DFT results

Q: What does binary-encounter-Bethe (BEB) theory on Hartree-Fock orbitals with an ωB97M-V threshold give for gaseous MnOBr (name: bromooxomanganese) (remark: not checked against measurements; its ionization threshold is unsure; Hartree-Fock's electronic state may differ from DFT's; spin-contaminated)?
A: The maximum total electron-impact ionization cross section is 8.26 Å² and the electron impact energy at maximum σ_ion is 74 eV.

Task: estimate the PBEsol (partly with r²SCAN force constants) + T-matrix and Boltzmann transport result for H on C's site in 4H-SiC [P63mc] (4H polytype, quasi-cubic (k) C site, charge +1, H relaxed off the site, no free-carrier scattering, 1e20 defects/cm³, averaged over directions) (remark: the same calculation in r2SCAN missed its lab check on dopants that give free carriers; from a small supercell, whose images affect the defect strongly; rough, as an atom is too loosely held to be harmonic).
Answer: LTC at 300 K with the defect modelled solely by its mass difference ΔM 405 W/(m·K)

Q: What does RPBE-D3//r²SCAN+rVV10 give for GeH2 adsorbed on silanol-terminated α-cristobalite SiO2(101), 4.9 single (non-geminal) silanols per nm² (molecular adsorbate, areal density 0.61 nm⁻²) (remark: the same calculation in r2SCAN+rVV10 missed its lab check; at best metastable, as a reacted form is lower in r2SCAN+rVV10)?
A: The adsorption energy (negative if bound) is -0.67 eV.

Q: What does rev-vdW-DF2//r²SCAN+rVV10 give for Si(111) with a full top-site Cl termination (one Cl per top Si atom) after adsorbing 1.7 Cl per nm² (1.15 nm^2 surface supercell) (remark: a rebuilt layer, which a real surface needn't reach; r2SCAN+rVV10 missed its lab check on level shifts)?
A: The surface-modification-induced change in vacuum level relative to the electrostatic potential at the slab center is 0.17 eV.